Calculated properties

## Y3Hf4N8 (space group R-3m)
r²SCAN results
atomic volume: 12.9 Å³ per atom

## SrLaGaSnO6 (space group P21)
r²SCAN results
atomic volume: 12.6 Å³ per atom